CGe₇ (No. 156) by revTPSS (remark: doubtful: it includes the strain energy of another functional's geometry) → ΔE_f 0.3 eV atom⁻¹
MgNb₂O₆ (No. 136), (001) in-plane biaxial strain of -1.5% by DFT (PBEsol) → a-axis lattice constant 4.652 angstrom, unit-cell parameter c 9.245 angstrom, volumetric mass density 5.081 g/cm3, average nearest-neighbor distance 1.978 angstrom, shortest Nb–neighbor distance in the first coordination shell 1.966 angstrom, longest center-to-vertex distance in the Nb coordination polyhedron 1.987 angstrom [measured: unstrained MgNb2O6 (columbite, Pbcn): density 5.04 g/cm³]